Simulation summary

When NaScO2 in I4_1/amd (at 6 GPa) is calculated with DFT (PBEsol), the unit-cell parameter a is 4.338 angstrom, the c is 9.142 angstrom, the mass per unit volume is 3.860 g/cm³, the mean NN distance is 2.096 angstrom, the shortest O–neighbor distance in the first coordination shell is 2.068 angstrom and the distance from oxygen to the furthest atom in its first coordination sphere is 2.180 angstrom.
When TlCu6VO8 in Imm2 is calculated with PBE+U, the unit-cell parameter a is 6.624 angstrom, the lattice constant b is 9.359 angstrom and the c is 6.614 angstrom.